Calculated properties

* clean (111) surface of copper, reaction [C4H9O3P]H* + Ru(EtCp)2 → [C4H9O3P]Ru(EtCp)* + EtCpH (Ru(EtCp)2 = bis(ethylcyclopentadienyl)ruthenium) at a full inhibitor layer of butylphosphonic acid (bound by BuPO3H2 → PC4H10O3* + ½ H2; 5.4 per nm²), less one molecule per cell,, supercell area 1.48 nm², p$_{gas}$ = 10 Pa: transition-state theory on optB88-vdW//r2SCAN+rVV10 (remark: not checked against measurements; a higher saddle may lie on the way; no saddle was found; the products lie above the transition state; the reference layer relaxed to a lower form; with estimated vibrations) log₁₀ of the net reaction rate per surface site (s⁻¹) at 150 °C, side reactions ignored -25.7, log₁₀ of the net reaction rate per surface site (s⁻¹) at 250 °C, side reactions ignored -20.0, log₁₀ of the net reaction rate per surface site (s⁻¹) at 350 °C, side reactions ignored -16.1